crystal, space group, method, remark, result
Cu4ZnCdGe2S4Te4, #1, DFT (r2SCAN), -, hole eff. mass (directional harmonic avg.) 0.287 m_e; 50th-percentile optical transition energy 3.559 eV; enthalpy of mixing ΔH_mix from the C2 end members Cu2CdGeS2Te2 and Cu2ZnGeS2Te2 4.130 meV/atom
Pb3SnTeSSe2, C2/m, DFT (r2SCAN), doubtful, hole eff. mass (directional harmonic avg.) 0.160 m_e
MgBiO3, #148, DFT-PBEsol, -, hole eff. mass (directional harmonic avg.) 1.663 m_e; isotropic shear modulus μ (Hill approximation) 66.12 GPa; aggregate Young's modulus Y (VRH) 168.5 GPa; elastic stiffness constant C11 223.1 GPa; elastic stiffness constant C12 85.71 GPa
Cu2CrSe4, #111, hybrid DFT (HSE06), doubtful, hole eff. mass (directional harmonic avg.) 0.589 m_e
LiFeSn2O6, #15, LDA+U, not the ground state; doubtful, hole eff. mass (directional harmonic avg.) 3.233 m_e
In7GaSe5S3, #6, PBEsol+D3(BJ), -, hole eff. mass (directional harmonic avg.) 0.195 m_e
MgBeSn2As4, I-4, DFT (r2SCAN), -, hole eff. mass (directional harmonic avg.) 0.177 m_e; isotropic shear modulus μ (Hill approximation) 33.39 GPa; aggregate Young's modulus Y (VRH) 84.61 GPa; elastic stiffness constant C11 87.82 GPa; elastic stiffness constant C12 45.99 GPa; elastic stiffness constant C13 45.13 GPa
Mg4Ge2SnSiN8, #5, DFT (r2SCAN), -, hole eff. mass (directional harmonic avg.) 0.716 m_e; enthalpy of mixing ΔH_mix from the I-4 end members Mg2GeSiN4 and Mg2GeSnN4 25.98 meV/atom
Rb6Li2Ag4Bi3Sb, #8, DFT (r2SCAN), -, hole eff. mass (directional harmonic avg.) 1.429 m_e
Al5P4Sb, Cm, DFT-PBEsol, -, hole eff. mass (directional harmonic avg.) 0.339 m_e; isotropic shear modulus μ (Hill approximation) 41.38 GPa; aggregate Young's modulus Y (VRH) 105.5 GPa; Poisson's ratio (Hill) 0.275; empirically predicted hardness HV 6.248 GPa
cadmium(II) chloride, #43, HISS+SOC, -, hole eff. mass (directional harmonic avg.) 1.230 m_e
Mg2Cd2S3Se, #8, PBEsol+D3(BJ), doubtful, hole eff. mass (directional harmonic avg.) 0.520 m_e
NaNbRhIn, #216, DFT (LDA), doubtful, hole eff. mass (directional harmonic avg.) 0.344 m_e
ZnCd4S2Te3, #8, DFT-PBEsol, doubtful: the gap is so narrow that the bands may be inverted, hole eff. mass (directional harmonic avg.) 0.407 m_e
Sn2GeN4, Imma, v2-sregTM, -, hole eff. mass (directional harmonic avg.) 0.856 m_e
InAl3Sb4, #1, DFT-PBEsol, -, hole eff. mass (directional harmonic avg.) 0.142 m_e